Al1 Cu1 Te2 (space group I-42d) by r²SCAN → density ρ 5.21 g/cm3, E_hull (compound itself excluded from the hull) -34 meV per atom [observed: density 5.5 g/cm³ (chalcopyrite)]
Mo1 N2 Sc1(10-10) slab (space group P63/mmc) by r²SCAN → E_vac − E_F 3.66 eV
Al1 Ir1 Ru1 Ti1 (space group F-43m) by r²SCAN → density ρ 10.98 g/cm3, E_hull (compound itself excluded from the hull) -115 meV per atom, energy of cohesion 6.51 eV atom⁻¹
Ag1 Au1 S2 (space group C2/m) by optB86b-vdW → volume per atom 20.3 Å3/atom